orthorhombic iron orthoniobate (Cmmm) (+2% biaxial strain in the (001) plane) was studied in DFT-PBEsol (remark: not the ground state; doubtful), where its mean density of states in a window of roughly ±0.2 eV centred on EF equals 0.176 states/eV per atom and its spin polarisation of the electronic states near the Fermi level equals -31.01 %.

Within DFT-PBEsol, orthorhombic Nb₂Mo (Fmmm) is found to have a mean density of states in a window of roughly ±0.2 eV centred on EF of 0.843 states/eV per atom, an avg. Fermi velocity vF of 6.221 10⁵ m/s, a G_VRH of 61.49 GPa, an E_VRH of 168.2 GPa, an intraband plasma frequency ωp (isotropic average) of 8.149 eV and a ρ0λ averaged over transport directions of 5.780 10⁻¹⁶ Ω m².

Within DFT (r2SCAN), BaAg2As2 (I4/mmm) (at 20 GPa) is found to have a mean density of states in a window of roughly ±0.2 eV centred on EF of 0.345 states/eV per atom.

Within DFT (r2SCAN), trigonal Ti₂MoCu₃ (P3m1) (at 15 GPa) is found to have a mean density of states in a window of roughly ±0.2 eV centred on EF of 0.914 states/eV per atom.

Within LAK, rhombohedral Ti₂Si₃C₃Sn₂ (R3m) is found to have a mean density of states in a window of roughly ±0.2 eV centred on EF of 0.371 states/eV per atom, a spin polarisation of the electronic states near the Fermi level of 47.65 % and a largest local spin magnetic moment μ_spin of 0.268 μB.

Within DFT (r2SCAN), B2 CoFe is found to have a mean density of states in a window of roughly ±0.2 eV centred on EF of 0.354 states/eV per atom, an avg. Fermi velocity vF of 6.527 10⁵ m/s, a spin polarisation of the electronic states near the Fermi level of -29.23 % and a largest local spin magnetic moment μ_spin of 3.035 μB. In experiments on CoFe (Pm-3m), the ordered moment is 2.8 μB (for Fe, ordered alloy, approximate, neutron diffraction and magnetization).

tetragonal CoNiC₂ (P4/mmm) was studied in DFT-PBE, where its mean density of states in a window of roughly ±0.2 eV centred on EF equals 0.668 states/eV per atom, its avg. Fermi velocity vF equals 4.188 10⁵ m/s, its spin polarisation of the electronic states near the Fermi level equals -23.50 % and its largest local spin magnetic moment μ_spin equals 0.757 μB.

A15 Nb3Sn (Pm-3n) was studied in DFT-PBEsol, where its mean density of states in a window of roughly ±0.2 eV centred on EF equals 1.420 states/eV per atom.

hexagonal Ti₃Co₃Ge₂Si (P6̄) was studied in revPBE, where its mean density of states in a window of roughly ±0.2 eV centred on EF equals 0.771 states/eV per atom.

orthorhombic TaWRe (Amm2) was studied in DFT (LDA), where its mean density of states in a window of roughly ±0.2 eV centred on EF equals 0.522 states/eV per atom.

Within PW91, hexagonal cobalt(II) selenide (P6₃/mmc) (at 4 GPa) is found to have a mean density of states in a window of roughly ±0.2 eV centred on EF of 0.864 states/eV per atom and an avg. Fermi velocity vF of 3.293 10⁵ m/s.

Within DFT-PBE, trigonal NiAuAg₂In₂ (P3m1) is found to have a mean density of states in a window of roughly ±0.2 eV centred on EF of 0.296 states/eV per atom.

Within DFT-PBE, GaInAsBi (Pmm2) (remark: doubtful) is found to have a mean density of states in a window of roughly ±0.2 eV centred on EF of 0.079 states/eV per atom.

Within SCAN, Re3Mn3In2C2 (P-4m2) (-1.5% biaxial strain in the (001) plane) (remark: not the ground state) is found to have a mean density of states in a window of roughly ±0.2 eV centred on EF of 0.688 states/eV per atom, a spin polarisation of the electronic states near the Fermi level of -26.12 % and a largest local spin magnetic moment μ_spin of 3.173 μB.

trigonal Ge₂Al₂S₅ (P3̄m1) was studied in DFT-PBE (remark: doubtful), where its mean density of states in a window of roughly ±0.2 eV centred on EF equals 0.036 states/eV per atom.

Within DFT-PBEsol, tetragonal VTaC₂ (I4₁/amd) (+2% uniaxial strain along [100]) is found to have a mean density of states in a window of roughly ±0.2 eV centred on EF of 0.510 states/eV per atom, an energy relative to the unstrained structure of 7.957 meV per atom and a uniaxial stress σ (positive in tension) of 12.25 GPa.

Within DFT (r2SCAN), monoclinic ordered Ta₀.₄Nb₀.₆N (C2/m) is found to have a mean density of states in a window of roughly ±0.2 eV centred on EF of 0.338 states/eV per atom.

Within r2SCAN+D3(BJ), rhombohedral magnesium germanium arsenide (R3̄m) is found to have a mean density of states in a window of roughly ±0.2 eV centred on EF of 0.498 states/eV per atom and an avg. Fermi velocity vF of 6.261 10⁵ m/s.

hexagonal tantalum diselenide (P6₃/mmc) was studied in DFT (r2SCAN), where its mean density of states in a window of roughly ±0.2 eV centred on EF equals 0.774 states/eV per atom.

bcc antimony was studied in DFT-PBEsol, where its mean density of states in a window of roughly ±0.2 eV centred on EF equals 0.596 states/eV per atom, its avg. Fermi velocity vF equals 14.59 10⁵ m/s, its G_VRH equals 27.19 GPa, its E_VRH equals 72.32 GPa, its νH equals 0.330 and its polycrystalline longitudinal elastic wave velocity vl equals 3.702 km s⁻¹. In experiments on Sb (R-3m), the shear modulus is 20.6 GPa. In experiments on Sb (rhombohedral, R-3m), the Young's modulus is 78 GPa and the Poisson's ratio is 0.33 (polycrystal, derived from measured elastic moduli). In experiments on Sb (α-As type, R-3m), the longitudinal speed of sound is 3140 m/s.

Within BLYP, orthorhombic CoFeB (Ima2) is found to have a mean density of states in a window of roughly ±0.2 eV centred on EF of 0.655 states/eV per atom, a spin polarisation of the electronic states near the Fermi level of -28.83 % and a largest local spin magnetic moment μ_spin of 2.208 μB.

Within DFT-PBE, HfMo2N3 (P-3m1) is found to have a mean density of states in a window of roughly ±0.2 eV centred on EF of 0.506 states/eV per atom.

Within DFT-PBEsol, monoclinic MnCoB₂ (P2₁/m) is found to have a mean density of states in a window of roughly ±0.2 eV centred on EF of 0.658 states/eV per atom, a spin polarisation of the electronic states near the Fermi level of -44.41 % and a largest local spin magnetic moment μ_spin of 1.463 μB.

hexagonal titanium monoantimonide (P6₃/mmc) (started as wurtzite) was studied in SCAN, where its mean density of states in a window of roughly ±0.2 eV centred on EF equals 1.351 states/eV per atom and its avg. Fermi velocity vF equals 2.122 10⁵ m/s.

orthorhombic PdAuSn₈ (C222) (+1% biaxial strain in the (001) plane) was studied in DFT-PBEsol (remark: doubtful: the k-mesh, or the interpolation on it, may be too coarse), where its mean density of states in a window of roughly ±0.2 eV centred on EF equals 0.404 states/eV per atom.

BiVO4 (Cmmm) was studied in optB88-vdW (remark: doubtful), where its mean density of states in a window of roughly ±0.2 eV centred on EF equals 0.083 states/eV per atom.

Within DFT-PBE, orthorhombic Hf₂AlTiC₄ (Pmmm) (+1% uniaxial strain along [100]) is found to have a mean density of states in a window of roughly ±0.2 eV centred on EF of 0.334 states/eV per atom.

cubic manganese gallium nitride (Pm3̄m) was studied in PW91, where its mean density of states in a window of roughly ±0.2 eV centred on EF equals 0.655 states/eV per atom, its spin polarisation of the electronic states near the Fermi level equals -28.70 % and its largest local spin magnetic moment μ_spin equals 0.923 μB. When Mn3GaN (Pm-3m) is measured, the ordered moment is 2.34 μB (cubic, for Mn, 4.2 K).

Cs2AuTlI6 (P4/mmm) (at 2 GPa) was studied in DFT (r2SCAN) (remark: doubtful), where its mean density of states in a window of roughly ±0.2 eV centred on EF equals 0.228 states/eV per atom.

Within DFT-PBEsol, orthorhombic Hf₃Zn (Pmm2) is found to have a mean density of states in a window of roughly ±0.2 eV centred on EF of 0.873 states/eV per atom and an avg. Fermi velocity vF of 2.127 10⁵ m/s.

L21 TiZr₂Al (on the lattice of HfZr2Al) was studied in rSCAN, where its mean density of states in a window of roughly ±0.2 eV centred on EF equals 0.711 states/eV per atom, its avg. Fermi velocity vF equals 3.126 10⁵ m/s, its spin polarisation of the electronic states near the Fermi level equals -33.93 % and its largest local spin magnetic moment μ_spin equals 1.535 μB.

Within DFT-PBEsol, trigonal HgSiN₂ (P3m1) (-2.4% biaxial strain in the (11-20) plane) (remark: doubtful) is found to have a mean density of states in a window of roughly ±0.2 eV centred on EF of 0.056 states/eV per atom.